Computed values

BaZnTiF$_7$ (#14) by r²SCAN+U => magnetic moment at the Ti site 0.69 μB